Simulation summary

We ran r2SCAN+rVV10 on AgCuHgSnS4 in I-4 and found that its net moment is 0.00 μB/atom.

When Co8 Fe1 Hf3 in R3m, No. 160 is calculated with DFT (r2SCAN), the bulk modulus is 184 GPa.

We ran DFT (r2SCAN) on As1 Mn1 Ni6 in P4/mmm, No. 123 and found that its volume is 11.2 Å³/atom.

We ran DFT (r2SCAN) on Ge1 Mn1 Nb1 in P-62m, No. 189 and found that its theoretical band gap is 0.00 eV.

When Te5 Zr1 in Cmcm, No. 63 is calculated with rev-vdW-DF2, the energy of formation is -0.48 eV/atom.

When Hf1 N5 Ti5 in Cm, No. 8 is calculated with DFT (r2SCAN), the shear modulus is 153 GPa and the Young's modulus is 378 GPa.

When RbAg2I3 in Cmcm is calculated with derived from G0W0@HSE06, the widening of HSE06's gap by G0W0 is 0.82 eV.

We ran DFT (r2SCAN) on Ni2 P1 Pd1 in Cmcm, No. 63 and found that its volume is 11.8 Å³/atom.

When Al3BN4 in Cm is calculated with diffusion Monte Carlo on cohesion (with LDA's fixed nodes), the cohesive energy by diffusion Monte Carlo is 5.83 eV per atom.

When Al1 Cu2 In1 S4 in I-4, No. 82 is calculated with hybrid DFT (HSE06), the theoretical band gap is 2.11 eV.

When chalcopyrite CdSnAs2 is calculated with r2SCAN+rVV10, the bulk modulus is 58 GPa.

We ran DFT (r2SCAN) on FeAl in Pm-3m (no spin) and found that its energy of formation is -0.07 eV/atom. In the lab, FeAl (Pm-3m) shows a formation enthalpy of -51.1 kJ/mol (298 K).